DFT results

[HSE06] Rb₂MgHF₃, film, in (100) orientation,, thickness ≈ 10 Å, indexed as {100} in the underlying tetragonal cell: theoretical VBM–CBM gap = 4.70 eV
[PBEsol] La₂Pd₄InSi₃ [P4̄m2], neutral H at an interstitial site (Hᵢ), supercell size: 30 atoms, reference: pure elements: defect formation energy = 0.08 eV
[HSE06] Hg4SeTe3 [Pmn21]: theoretical HOMO-LUMO energy gap ΔE_HL = 0.046 eV
[PBEsol] Ag₂GaGeTe₄ [I4̄], Zn substitutional on Ga (Zn_Ga), sublattice concentration 1/4: density of states within about 0.4 eV of the Fermi energy = 0.306 states/eV per atom
[PBEsol] calcium ruthenium trioxide [P6₃22], In substitutional on Ca (In_Ca), sublattice concentration 1/6: energy of substitution = 3.86 eV
[vdW-DF3-opt2] Zr₂Cu₂Zn [P4/mbm]: density of states within about 0.4 eV of the Fermi energy = 0.935 states/eV per atom
[HSE06+D3] Al₂SnI₂Br₄ [P1]: theoretical VBM–CBM gap = 3.14 eV
[PBEsol] Ni8Cu3 [C2/m], neutral Cu vacancy (next to 2 Cu and 10 Ni), 33-atom cell: density of states within about 0.4 eV of the Fermi energy = 1.446 states/eV per atom, DOS spin polarization near E_F = -51.05 %, net spin magnetization integrated over the cell = 12.56 μ_B, highest spin magnetic moment among all atomic sites = 0.667 μ_B
[PBEsol] Sr2Pd2In3 [C2/m], (001) surface, 20.9 Å film: E_vac − E_F = 3.70 eV
[AM05] In₇P₆As [Imm2], Ge substitutional on P (Ge_P) (site 3 of 3), sublattice concentration 1/12: theoretical HOMO-LUMO energy gap ΔE_HL = 0.000 eV
[r2SCAN] Pb₂Sn₂S₃Se [P4mm], neutral Se-on-S antisite defect (Se_S) (site 1 of 3), supercell size: 32 atoms, reference: pure elements: defect formation energy = -0.04 eV
[r2SCANh] cubic perovskite strontium metasilicate, Cd substitutional on Si (Cd_Si), sublattice concentration 1/8: theoretical largest eigenvalue gap in the neighborhood of the Fermi level = 2.256 eV, theoretical HOMO-LUMO energy gap ΔE_HL = 1.621 eV, net spin magnetization integrated over the cell = 2 μ_B, highest spin magnetic moment among all atomic sites = 0.465 μ_B